DFT (r2SCAN) run on amorphous ternary oxide containing gallium and zinc in a mole ratio of 5 to 1, 12 O atoms (those within 4 Å of the defect) at an O vacancy (charge 0; the missing O was bonded to 3 Ga; nearest metals Ga at 1.5 Å, Ga at 1.5 Å, Ga at 2.0 Å, Ga at 3.2 Å and Zn at 3.3 Å) (remark: not checked against measurements; a learned potential made the glass) finished: mean initial-state O 1s binding-energy shift (relative to the same atoms without the defect) = -0.27 eV
DFT (r2SCAN) run on amorphous multicomponent oxide with In, Ga and Zn cations in a mole ratio of 1:4:1, 12 O atoms (those within 4 Å of the defect) at an O vacancy (charge +2; the missing O was bonded to 2 Ga and 1 Zn; nearest metals Zn at 2.0 Å, Ga at 2.3 Å, Ga at 2.6 Å, In at 3.0 Å and Ga at 3.7 Å) (remark: not checked against measurements; a learned potential made the glass; includes a lasting rearrangement of the glass; without the cell's charged background, about 0.2 eV higher per unit of positive charge) finished: mean initial-state O 1s binding-energy shift (relative to the same atoms without the defect) = 0.09 eV
DFT (r2SCAN) run on amorphous ternary oxide containing gallium and zinc in a mole ratio of 1 to 5, 11 O atoms (those within 4 Å of the defect) at interstitial H (charge -1; as H on metal; nearest metals Zn at 1.6 Å, Ga at 2.6 Å, Zn at 2.7 Å, Zn at 3.0 Å and Ga at 3.0 Å) (remark: not checked against measurements; a learned potential made the glass; usually not the lowest form at this charge; includes a lasting rearrangement of the glass; without the cell's charged background, about 0.2 eV higher per unit of positive charge) finished: mean initial-state O 1s binding-energy shift (relative to the same atoms without the defect) = -0.05 eV
DFT (r2SCAN) run on a-Ga2O3, 11 O atoms (those within 4 Å of the defect) at an O vacancy (charge +2; the missing O was bonded to 3 Ga; nearest metals Ga at 2.2 Å, Ga at 2.5 Å, Ga at 2.5 Å, Ga at 3.0 Å and Ga at 3.6 Å) (remark: not checked against measurements; a learned potential made the glass; without the cell's charged background, about 0.2 eV higher per unit of positive charge) finished: mean initial-state O 1s binding-energy shift (relative to the same atoms without the defect) = 0.05 eV
DFT (r2SCAN) run on amorphous multicomponent oxide with In, Ga and Zn cations in a mole ratio of 4:1:1, 11 O atoms (those within 4 Å of the defect) at an O vacancy (charge 0; the missing O was bonded to 3 In; nearest metals In at 1.7 Å, In at 2.1 Å, In at 2.5 Å, In at 3.1 Å and In at 3.1 Å) (remark: not checked against measurements; a learned potential made the glass; it may ionize in a larger cell) finished: mean initial-state O 1s binding-energy shift (relative to the same atoms without the defect) = 0.12 eV
DFT (r2SCAN) run on low-density a-InGaZnO4 (ρ = 5.53 g/cm³), 11 non-hydroxyl O atoms (those within 4 Å of the defect) at interstitial H (charge +1; as a hydroxyl; nearest metals In at 2.7 Å, In at 2.8 Å, In at 3.0 Å, Ga at 3.2 Å and Ga at 3.3 Å) (remark: not checked against measurements; a learned potential made the glass; includes a lasting rearrangement of the glass; without the cell's charged background, about 0.2 eV higher per unit of positive charge) finished: mean initial-state O 1s binding-energy shift (relative to the same atoms without the defect) = 0.09 eV
DFT (r2SCAN) run on amorphous multicomponent oxide with In, Ga and Zn cations in a mole ratio of 2:3:1, 14 O atoms (those within 4 Å of the defect) at an O vacancy holding one H (charge -1; as H on metal; the missing O was bonded to 2 In and 2 Ga; nearest metals Ga at 1.8 Å, In at 2.4 Å, Ga at 2.5 Å, In at 3.1 Å and In at 3.3 Å) (remark: not checked against measurements; a learned potential made the glass; it may ionize in a larger cell; metals trap two of the electrons, and in HSE06 such forms are almost never as stable as charge +1; without the cell's charged background, about 0.2 eV higher per unit of positive charge) finished: mean initial-state O 1s binding-energy shift (relative to the same atoms without the defect) = 0.11 eV
DFT (r2SCAN) run on amorphous ternary oxide containing indium and zinc in a mole ratio of 2 to 1, 15 non-hydroxyl O atoms (those within 4 Å of the defect) at an O vacancy holding two H (charge +2; as one H on metal and a hydroxyl; the missing O was bonded to 3 In and 1 Zn; nearest metals In at 2.1 Å, In at 2.1 Å, In at 2.6 Å, Zn at 2.9 Å and In at 3.2 Å) (remark: not checked against measurements; a learned potential made the glass; without the cell's charged background, about 0.2 eV higher per unit of positive charge) finished: mean initial-state O 1s binding-energy shift (relative to the same atoms without the defect) = 0.19 eV
DFT (r2SCAN) run on amorphous ternary oxide containing gallium and zinc in a mole ratio of 2 to 1, 13 non-hydroxyl O atoms (those within 4 Å of the defect) at interstitial H (charge -1; as a hydroxyl; nearest metals Ga at 2.5 Å, Zn at 2.5 Å, Ga at 2.5 Å, Ga at 2.7 Å and Ga at 2.8 Å) (remark: not checked against measurements; a learned potential made the glass; metals trap two of the electrons; without the cell's charged background, about 0.2 eV higher per unit of positive charge) finished: mean initial-state O 1s binding-energy shift (relative to the same atoms without the defect) = -0.13 eV
DFT (r2SCAN) run on a-In2O3, 11 O atoms (those within 4 Å of the defect) at an O vacancy (charge 0; the missing O was bonded to 4 In; nearest metals In at 1.8 Å, In at 1.9 Å, In at 2.2 Å, In at 2.9 Å and In at 3.5 Å) (remark: not checked against measurements; a learned potential made the glass; it may ionize in a larger cell) finished: mean initial-state O 1s binding-energy shift (relative to the same atoms without the defect) = 0.06 eV
DFT (r2SCAN) run on amorphous ternary oxide containing indium and gallium in a mole ratio of 2 to 1, 12 O atoms (those within 4 Å of the defect) at an O vacancy (charge 0; the missing O was bonded to 3 In; nearest metals In at 1.6 Å, In at 1.9 Å, In at 2.3 Å, In at 3.3 Å and In at 3.5 Å) (remark: not checked against measurements; a learned potential made the glass) finished: mean initial-state O 1s binding-energy shift (relative to the same atoms without the defect) = 0.03 eV
DFT (r2SCAN) run on amorphous In-Zn oxide (In:Zn = 1:2), 13 non-hydroxyl O atoms (those within 4 Å of the defect) at interstitial H (charge -1; as a hydroxyl; nearest metals Zn at 2.3 Å, In at 2.4 Å, Zn at 2.5 Å, Zn at 2.6 Å and In at 3.1 Å) (remark: not checked against measurements; a learned potential made the glass; it may ionize in a larger cell; metals trap two of the electrons, and in HSE06 such forms are almost never as stable as charge +1; includes a lasting rearrangement of the glass; without the cell's charged background, about 0.2 eV higher per unit of positive charge) finished: mean initial-state O 1s binding-energy shift (relative to the same atoms without the defect) = 0.01 eV
DFT (r2SCAN) run on amorphous ternary oxide containing indium and zinc in a mole ratio of 5 to 1, 11 non-hydroxyl O atoms (those within 4 Å of the defect) at interstitial H (charge +1; as a hydroxyl; nearest metals In at 2.6 Å, In at 2.7 Å, In at 2.8 Å, In at 2.9 Å and In at 3.1 Å) (remark: not checked against measurements; a learned potential made the glass; without the cell's charged background, about 0.2 eV higher per unit of positive charge) finished: mean initial-state O 1s binding-energy shift (relative to the same atoms without the defect) = 0.08 eV
DFT (r2SCAN) run on amorphous ternary oxide containing indium and gallium in a mole ratio of 1 to 5, 12 O atoms (those within 4 Å of the defect) at an O vacancy (charge +2; the missing O was bonded to 1 In and 2 Ga; nearest metals Ga at 1.7 Å, Ga at 2.3 Å, In at 2.5 Å, Ga at 3.0 Å and Ga at 3.2 Å) (remark: not checked against measurements; a learned potential made the glass; without the cell's charged background, about 0.2 eV higher per unit of positive charge) finished: mean initial-state O 1s binding-energy shift (relative to the same atoms without the defect) = 0.11 eV